| Compound | Case | Functional | Remark | ΔE_pass relative to H2 molecules, EF at mid-gap of a-InGaZnO4 (negative = exothermic) [eV] |
|---|---|---|---|---|
| V_O with added H near the a-SiO2/a-InGaZnO4 interface (model 2) | depth in a-InGaZnO4 = 2.3 Å, relative to interface 1 | DFT (r2SCAN) | one site in one model; the defect moves or rebonds away from this site; an unsure charge correction; a lower structure may be missing; the passivant doesn't stay bonded at the defect; a nearby site is lower; a lower state of another sort isn't counted; includes a wider rearrangement of the stack; not checked against measurements | -1.24 |